When tetragonal AgEuSeF [P4/nmm] is calculated with SOGGA, the density of states N(E) averaged over approximately E_F ± 0.2 eV is 2.484 states/eV per atom, the degree of spin polarisation around E_F is 98.60 % and the maximum atom-resolved spin moment is 6.585 μ_B.

We ran HSE06+D3(BJ) on hexagonal TiSTe [P-6m2] (same cell size and shape as MoSTe) (remark: doubtful) and found that its degree of spin polarisation around E_F is 57.09 % and its maximum atom-resolved spin moment is 0.889 μ_B.

We ran r2SCAN on trigonal SnGa2Ni2 [P-3m1] ((0001) plane strained biaxially by -1.5%) and found that its ε_⊥ (normal to the (0001) plane) is 1.045 %.

We ran PBEsol on tetragonal Zn2HgCdTe4 [P-42m] and found that its min. optical phonon freq. at Γ (imag. as negative) is 27.66 1/cm.